Computed values

transition-state theory on optB88-vdW//r2SCAN+rVV10 (no better than guessing on published processes) run on bare Ru(0001) versus methylated amorphous SiO2 (a model of SiOCH), with 2.8 Si-CH3 and 1.4 OH per nm², initial uptake of bis(ethylcyclopentadienyl)ruthenium after the inhibitor diethyl sulfide (100 Pa; a layer with a one-molecule gap in each cell wherever it stays), precursor pressure of 10 Pa (remark: r2SCAN+rVV10 missed its lab check on sticking probabilities; first steps on ideal surfaces, not a film's selectivity; one patch of a glass that a learned potential made; the limits are for a further step that takes 1 s or no time; the slab may have a lower form; this approach missed its lab check on selectivity; uptake on Ru(0001) is rough; uptake on SiOCH may be too high) finished: lower bound on the orders of magnitude by which uptake is faster on Ru(0001) than on SiOCH at 150 °C = 13.9, upper estimate of log10 of the uptake rate on Ru(0001) relative to SiOCH at 150 °C = 17.6
RPBE//rev-vdW-DF2 run on CHC(O)CH2O* → CH2C(CH)O* + O* on Cu(111) (remark: not checked against measurements) finished: ΔE_rxn (species adsorbed separately) = 0.61 eV
HISS run on interstitial carbon near the interfaces of SiO2 on the polar basal faces of 4H-SiC, 0.9 Å into the amorphous SiO2 from interface 1, the Si face, (0001), of 4H-SiC against SiO2, bonded to 1 C + 1 O + 1 Si at charge +2, bonded to 1 C + 2 Si at charge -2 (remark: one site in one model; shallow levels aren't counted; the defect moves or rebonds away from this site) finished: q(EF = E_VBM), 4H-SiC = 2 e, q at EF = E_CBM (4H-SiC) = -2 e
r2SCAN+rVV10 run on H-covered 4H-SiC(000-1) with bilayer steps, reaction CH4(g) + H* → CH3* + H2(g) (exchange with a surface group; the two bonds swap partners) at a surface Si atom at a step's edge, 2.62 nm² cell finished: qB(reacting Si, TS) = 2.89 e, qB(reacting C, TS) = -0.46 e
r2SCAN+rVV10 run on amorphous GeO2, reaction Ge-O + H2 → Ge-H + H-O of one molecule with one Ge-O bond, at one 1.74 Å bond picked as typical, with the attacked Ge bonded to 4 O, and the leaving O to 2 Ge at an angle of 126° to the bond, with the molecule beside it, before it reacts (remark: a learned potential made the glass) finished: Ge–O distance (attacked atom to leaving atom) = 1.75 Å, distance between the attacked Ge and the attacking H of the molecule = 3.70 Å, internuclear distance r between the attacking and transferred H atoms of the molecule = 0.75 Å, leaving O–transferred H separation = 2.67 Å
ωB97M-V//ωB97X-D3(BJ) run on W(CO)(PH3)⁺ → CO⁺ + W(PH3) (gas phase) (remark: not checked against measurements; a ground state's spin is unsure) finished: dissociation energy (T = 0 K) = 9.49 eV
DFT-PBEsol run on rutile (001) TiO2/HfO2 SL, 1 and 1 cation planes in turn, stress-free, space group Cmm2, the ideal rutile cell's axes a ≤ b (remark: the same calculation in r2SCAN+rVV10 missed its lab check; the cell is polar, so this may be a frozen ferroelectric's response; its symmetry isn't settled; undoped rutile TiO2 comes out much too soft) finished: soft TO mode frequency for E ∥ a = 184 cm^-1, soft-mode frequency ωs in the b direction = 184 cm^-1, soft-mode frequency along the c axis = 302 cm^-1, proportion of the ionic dielectric response along a arising from the soft phonon = 0.42, fractional soft-mode contribution to ε_ion along b = 0.42, soft-mode share of the c-axis lattice permittivity = 0.92
ωB97X-D3(BJ) run on gaseous TeOF3⁺, triplet, cation of: trifluorooxotellurium (remark: a ground state's spin is unsure) finished: q_Hirshfeld(Te) = 1.12 e, q_Hirshfeld(O) = 0.18 e, Hirshfeld partial charge on each fluorine atom = -0.10 e, Hirshfeld spin population on the Te atom = 0.01, Hirshfeld spin population on the O atom = 1.99, spin population (Hirshfeld) of each fluorine atom = 0.00
r2SCAN-D4/SMD//B3LYP-D4 with no outer waters and a literature proton hydration energy run on loss of H⁺ from [WO2Cl(OH)2(H2O)]⁻ to give [WO2Cl(OH)3]²⁻ in aqueous solution (remark: the same calculation in ωB97M-V/SMD missed its lab check; the method's mean absolute error on like measurements is 4.0 log units) finished: pKa value at 25 °C = 10.9
ωB97M-V//ωB97X-D3(BJ) run on gaseous WF3Cl, name: chlorotrifluorotungsten (remark: a ground state's spin is unsure) finished: ΔE_elec(triplet − singlet) = 0.14 eV
ωB97M-V//ωB97X-D3(BJ) run on gaseous BH(AsH3), name: (arsine)hydridoboron (remark: a ground state's spin is unsure; a species has a lower, rearranged form; the neutral has a lower form) finished: electronic energy of the singlet state with respect to the triplet state = -0.08 eV
TASK run on an O vacancy with added S near the interface of amorphous Al2O3 on amorphous InGaZnO4, 2.4 Å into the amorphous InGaZnO4 from interface 1 (remark: one site in one model; the glass itself may hold the carrier; includes a wider rearrangement of the stack; the same calculation in HSE06 missed its lab check) finished: E(+4/0) − EV, with EV of amorphous InGaZnO4 = 0.80 eV, E(+2/0) − EV, with EV of amorphous InGaZnO4 = 0.75 eV
r2SCAN+rVV10 run on clean (-111) face of HfO2 in the monoclinic phase, C atom (bonded to 3 H and Si; one of 2 alike) of intact adsorbed SiMe2(NMe2)2, adsorption density 0.76 nm⁻² (remark: at best metastable, as a reacted form is lower) finished: d(C–H) = 1.09 Å, d(C–Si) = 1.85 Å, vertical position with respect to the top non-H surface atom prior to adsorption = 2.4 Å
transition-state theory on optB88-vdW//r2SCAN+rVV10 run on methyl-functionalized amorphous SiO2 (model of SiOCH) with 2.8 Si-CH3/nm² and 1.4 OH/nm², reaction O-[C3H9Si]* + Ru(EtCp)2 → O-Ru(EtCp)* + [C3H9Si]EtCp (Ru(EtCp)2 = bis(ethylcyclopentadienyl)ruthenium) at a full inhibitor layer of hexamethyldisilazane (bound by SiMe3(NHSiMe3) + H* → SiC3H9* + SiC3H11N; 0.7 per nm²), 1.45 nm² periodic slab, gas held at 10 Pa (remark: not checked against measurements; from a constrained structure, not a true saddle; one patch of a glass that a learned potential made; the slab may have a lower form; with estimated vibrations) finished: log k (base 10, k in s⁻¹) for the surface reaction from the adsorbed state at 250 °C = -27.2
PBEsol ΔSCF on r2SCAN+rVV10 geometries run on bare W(110), surface W atom (bonded to 10 W, and to N of the adsorbate; level with the adsorbate-free surface's top heavy atom; one of 2 alike) beside reacted NH2 (split into NH (on W) and H (on W)), coverage 0.88 per nm² (remark: its lab check passed, but had no case like this; other products may be lower) finished: binding energy of the W 4f7/2 photoemission line (zero at the Fermi level, calibrated using one measured line) = 31.23 eV, binding energy offset of the tungsten 4f7/2 photoemission peak from the substrate's own peak = -0.16 eV
ωB97X-D3(BJ) run on gaseous CHF2CF2CHF2⁻, doublet, in loosely held pieces, anion of: 1,1,2,2,3,3-hexafluoropropane (remark: the ion is at best metastable) finished: shortest C–F distance = 1.349 Å, shortest C–H distance = 1.106 Å, shortest C-C distance = 1.480 Å
DFT-r2SCAN run on low-density a-InGaZnO4 model with ρ = 4.75 g·cm⁻³, In atom (bonded to 5 O; 3.34 Å from the defect) at an O vacancy holding two H (charge 0; as two H on metals; the missing O was bonded to 2 In and 1 Ga; nearest metals Ga at 1.9 Å, In at 2.3 Å, In at 2.3 Å, In at 3.5 Å and Zn at 4.0 Å) (remark: such values missed their lab check, which had only other elements; a learned potential made the glass) finished: ¹¹⁵In NQCC (C_Q) = 361 MHz, asymmetry parameter of the nuclear quadrupole interaction = 0.37
PBE0-D3(BJ)//ωB97X-D3(BJ) (ωB97X-V for some structures) run on gas-phase ligand-exchange reaction MoOF4 + Si2H6 → MoH(O)F3 + SiH3SiH2F (remark: not checked against measurements) finished: ΔH‡(298 K) relative to separated reactants on the singlet surface = 77.8 kJ mol⁻¹
r2SCAN+rVV10 run on wurtzite AlN alloyed with In and Lu at 8.33% and 8.33% of the cation sites, respectively, 0 GPa, Al40In4Lu4N48 quasirandom supercell, single configuration finished: effective number of nearest neighbors of Al = 4.0, average length of bonds to Al = 1.902 Å, effective number of nearest neighbors of In = 4.0, average length of bonds to In = 2.124 Å, effective number of nearest neighbors of Lu = 4.0, average length of bonds to Lu = 2.141 Å
DFT-r2SCAN run on amorphous In-Ga-Zn-O (In:Ga:Zn = 5:1:6), O atom (bonded to 2 In, 1 Ga and 1 Zn; 2.90 Å from the defect) at an O vacancy holding two H (charge 0; as two H on metals; the missing O was bonded to 3 In; nearest metals In at 2.0 Å, In at 2.4 Å, In at 2.5 Å, In at 2.6 Å and In at 3.1 Å) (remark: not checked against measurements; a learned potential made the glass; includes a lasting rearrangement of the glass; with the core hole its sign may differ) finished: O 1s binding energy shift without final-state effects, relative to the O average in the defect-free film = 0.46 eV, initial-state O 1s core-level binding energy shift relative to the same atom in the defect-free structure = 0.09 eV
ωB97M-V//r2SCAN+rVV10 run on amorphous Si3N4 with 4.3 NH2 and 4.3 NH per nm², reaction N-H* + MoO2Cl2 → N-MoO2Cl* + HCl at a full inhibitor layer of acetylacetone (enol) (bound by Hacac + NH2* → C5H7O2* + NH3; 3.4 per nm²), less one molecule per cell,, 1.16 nm² cell (remark: not checked against measurements; its edge-sharing tetrahedra may be unusually reactive; one patch of a glass that a learned potential made; the slab has a lower form) finished: apparent barrier (transition state vs. separated reactants) = 0.10 eV, barrier height measured from the adsorbed state = 1.13 eV, energy change of reaction from isolated reactants to adsorbed products = -0.10 eV, reaction energy from the separated reactants to the separated products = 0.22 eV
DFT-r2SCAN run on nitrogen incorporated in place of oxygen in an amorphous oxide of In, Ga and Zn in the atomic ratio 2:1:1, at the oxygen site bound to zinc at 1.99 and 2.02 Å and to indium at 2.15 and 2.17 Å prior to defect formation (remark: a learned potential made the glass; not checked against measurements, and a related check on crystals missed; a single hole may be bound too weakly; one site in one model; the holes would rather be in the valence band) finished: defect correlation energy U_eff = 0.85 eV
LDA on r2SCAN+rVV10 geometries run on F in place of O at the 180° domain wall on (010) in polar orthorhombic (Pca21) Hf0.5Zr0.5O2, with the tetragonal pattern reversed and the polar layers in register, which is locally Pbca, cations ordered in planes that alternate along c, charge +1, defect at (0.25, 0.75, 0.25) of the non-polar parent's cell, 3-fold O site, one defect per 53 Å² of wall, wall moving with oxygen crossing the cation plane (remark: not checked against measurements) finished: total barrier to moving the same area of domain wall with no defect present = 0.766 eV
PBE0-D3(BJ)//ωB97X-D3(BJ) run on gas-phase reaction MoO2Br2 + cyclo[NHSiH2NHSiH2] → MoO2(NHSiH2NHSiH2Br)Br, second reactant: a molecular model of a silazane ring of two Si; surface modeled: silicon nitride (remark: not checked against measurements; a structure keeps a stray imaginary mode) finished: ΔH‡(298 K) relative to separated reactants on the singlet surface = -12.7 kJ mol⁻¹
transition-state theory on ωB97M-V//PBE0-D3(BJ) run on gas-phase reaction SnH3(NEtMe) → SnH2 + HNEtMe (remark: not checked against measurements) finished: lg(k∞/s⁻¹) at T = 200 °C = -7.8, lg(k∞/s⁻¹) at T = 300 °C = -4.1, lg(k∞/s⁻¹) at T = 400 °C = -1.5
transition-state theory on rev-vdW-DF2//r2SCAN+rVV10 (no better than guessing on published processes) run on clean Cu(111) vs. a-Si3N4, σ(NH2) = 4.3 nm⁻², σ(NH) = 4.3 nm⁻², initial uptake of tetrakis(tert-butoxo)hafnium after the inhibitor 3-hexyne (100 Pa; a layer with a one-molecule gap in each cell wherever it stays), precursor pressure of 10 Pa (remark: this method missed its lab check on sticking probabilities; first steps on ideal surfaces, not a film's selectivity; one patch of a glass that a learned potential made; the limits are for a further step that takes 1 s or no time; the slab has a lower form; this approach missed its lab check on selectivity; uptake on Cu(111) is rough) finished: lower bound on the orders of magnitude by which uptake is faster on Cu(111) than on Si3N4 at 350 °C = -4.1, upper estimate of log10 of the uptake rate on Cu(111) relative to Si3N4 at 350 °C = 0.2
detailed balance with unit sticking on r2SCAN+rVV10//rev-vdW-DF2 run on HF adspecies on the Si termination of TaSi2(10-12) (remark: the same calculation in rev-vdW-DF2 missed its lab check on binding energies) finished: desorption rate constant at 200 °C, log10(k/s⁻¹) = 11.6, desorption rate constant at 300 °C, log10(k/s⁻¹) = 11.9, desorption rate constant at 400 °C, log10(k/s⁻¹) = 12.1
ωB97M(2)//PBE0-D3(BJ) run on gas-phase reaction CuCl2 → CuCl + Cl finished: bond-breaking enthalpy at 298 K = 236.5 kJ mol⁻¹
LAK on r2SCAN geometries run on amorphous In-Ga-Zn oxide (In:Ga:Zn = 2:1:3), Zn atom (with a share of the trapped electrons; neighbours O at 1.96, 2.01 and 2.07 Å; nearest metal In at 2.59 Å; 3.77 Å from the defect) at an O vacancy holding one H (charge -1; as H on metal; the missing O was bonded to 2 In and 2 Zn; nearest metals Zn at 1.9 Å, In at 1.9 Å, Zn at 2.3 Å, In at 2.6 Å and Zn at 3.7 Å) (remark: such values missed their lab check; a learned potential made the glass; it may ionize in a larger cell; metals trap two of the electrons, and in HSE06 such forms are almost never as stable as charge +1) finished: C_Q(⁶⁷Zn) = 15.2 MHz, asymmetry parameter of the nuclear quadrupole interaction = 0.40
r2SCAN-D4//ωB97X-D3(BJ) run on gas-phase dissociative ionization e⁻ + Ru(Me-amd)2 → Ru(Me-amd)⁺ + Me-amd + 2 e⁻, Me-amd: N,N'-dimethylacetamidinato (remark: not checked against measurements) finished: thermochemical threshold Eth(0 K) = 10.07 eV
DFT-r2SCAN run on yttrium and tantalum co-doped tetragonal-phase ZrO2 (P42/nmc), at 6.25% and 6.25% of cation sites, respectively, Zr28Y2Ta2O64 SQS supercell, one configuration, matched to the polar phase's (001) plane at -2% biaxial strain, own lowest-energy orientation (remark: the same calculation in r2SCAN+rVV10 missed its lab check) finished: total energy relative to the ferroelectric orthorhombic (Pca2_1) film = 9.2 meV per formula unit
r2SCAN+rVV10 on rescaled rev-vdW-DF2 geometries run on Si-terminated CoSi2(111) surface with one Si atom at 1.5 Å depth replaced by Cu, optimized geometry has Cu off its nominal site (remark: the same calculation in rev-vdW-DF2 missed its lab check on pure metals; the thin clean slab is slightly more stable with its upper planes slid) finished: substitution energy E_sub (Cu on the Si site, elemental solid reference states) = 1.20 eV, energy change on moving the impurity to this site from an equivalent site 6.1 Å below the surface = -0.28 eV